Computed values

AgNO3 (space group P21/m) by HSE06 => theoretical least direct gap 4.17 eV
Li<sub>4</sub>AlH<sub>3</sub>O<sub>2</sub> (space group R-3m) by HSE06 => theoretical least direct gap 5.11 eV
Li<sub>4</sub>MoO<sub>5</sub> (space group P-1) by r2SCAN => theoretical least direct gap 3.19 eV
Pb<sub>2</sub>(BO<sub>3</sub>)F (space group Cm) by HSE06 => theoretical least direct gap 4.87 eV, density 6.50 g/cm³